First-principles data

Within DFT (r2SCAN), Mg1 S5 Se1 Sr5 in No. 8 is found to have a mean electronic relative permittivity of 4.512 and a long-wavelength refractive index (mean over directions) of 2.124.
Ga2 Sb1 Se1 in No. 166 was studied in PET-OMat-S (machine-learned potential), where its energy of formation equals -0.1 eV/atom.
B4 Ti1 V1 in No. 191 (2 + 2 superlattice) was studied in hybrid DFT (HSE06), where its density of states within about 0.4 eV of the Fermi level equals 0.223 states/eV per atom.
Within hybrid DFT (HSE06), hafnium monosilicide in No. 63 is found to have a density of states within about 0.2 eV of the Fermi level of 0.198 states/eV per atom.
tin diselenide in No. 4 was studied in SevenNet-0 (machine-learned potential) (remark: without LO-TO splitting), where its top optical phonon equals 221 cm-1.
Within revTPSS, Al1 Cu2 Ir1 in No. 99 is found to have a density of states within about 0.2 eV of the Fermi level of 0.303 states/eV per atom and a mean Fermi velocity of 6.147 10⁵ m/s.
β-calcium nitride was studied in DFT-LDA (remark: doubtful), where its mean electronic relative permittivity equals 6.909 and its long-wavelength refractive index (mean over directions) equals 2.628.
MgBeGe2As2P2 in C2 was studied in hybrid DFT (HSE06) (remark: doubtful: it includes the strain energy of another functional's geometry), where its energy of mixing from MgBeGe2P4 and MgBeGe2As4 in the I-4 structure equals 5.6 meV/atom.
TaMoGa in I4mm was studied in DFT (r2SCAN), where its energy of formation equals -0.2 eV/atom.
As4 Cd1 Hg1 Sr4 in No. 8 (+1% biaxial strain in the (001) plane) was studied in hybrid DFT (HSE06), where its calculated smallest direct gap equals 0.848 eV, its energy relative to the unstrained cell equals 1.551 meV/atom and its mean in-plane stress, positive in tension equals 0.846 GPa.
Within PBEsol+SOC, Mg1 Mn1 Pt2 in No. 47 (at 4.5 GPa) is found to have a density of states within about 0.4 eV of the Fermi level of 0.390 states/eV per atom, a largest spin moment on one atom of 3.768 μB and a largest orbital moment on one atom, in size of 0.031 μB.
In2SiSTe2 in P3m1 was studied in DFT-LDA (remark: doubtful: it relaxed to a cell whose proportions differ from the given one's by over 8%; without LO-TO splitting), where its top optical phonon equals 234 cm-1.
Within DFT (r2SCAN), Cs2 F1 I3 V1 in No. 71 (+1% uniaxial strain along [010]) (remark: without LO-TO splitting) is found to have a top optical phonon of 263 cm-1.
Au4 Zn3 Zr1 in No. 123 was studied in PET-OMAD-S (machine-learned potential) (remark: without LO-TO splitting), where its top optical phonon equals 180 cm-1.
Zn2SeTe in P3m1 was studied in DFT (r2SCAN), where its energy of formation equals -0.7 eV/atom.
Within DFT (PBEsol), rhombohedral vanadium sesquioxide (+2% biaxial strain in the (11-20) plane) is found to have a net moment of 0.4 μB/atom.
chalcopyrite magnesium germanium phosphide was studied in r2SCAN+D3(BJ), where its energy of formation equals -0.4 eV/atom.
Br6 Cd1 Ge1 in No. 148 was studied in DFT (PBEsol) (remark: without LO-TO splitting), where its top optical phonon equals 200 cm-1.
Within DFT (r2SCAN), calcium hexafluoroplumbate in No. 148 is found to have a mean electronic relative permittivity of 2.161, a long-wavelength refractive index (mean over directions) of 1.470 and a birefringence (extraordinary less ordinary index) of 0.016.
Within MACE-MPA-0 (machine-learned potential), Al1 Ga3 O8 Zn2 in No. 166 is found to have a shear modulus (Hill average) of 77.03 GPa, a Young's modulus (Hill average) of 200.7 GPa, a highest zone-centre vibration of the computed cell of 661.7 cm⁻¹, an energy of mixing from ZnGa2O4 and ZnAl2O4 in the Fd-3m structure of 7.085 meV/atom, a Poisson's ratio (Hill average) of 0.303 and a longitudinal speed of sound in a polycrystal of 6.999 km/s.
B2 Rh1 in No. 59 was studied in DFT-LDA, where its calculated band gap equals 0.0 eV.
Within HISS+SOC, Cd1 O6 Sr2 Zn3 in No. 5 is found to have a calculated band gap of 3.4 eV.
Within r2SCAN+SOC, Mo1 Si2 Ti5 in No. 115 is found to have a calculated band gap of 0.0 eV.
Within optB86b-vdW, Pb3HgTe4 in C2/m (remark: doubtful: it includes the strain energy of another functional's geometry) is found to have an energy of formation of -0.3 eV/atom.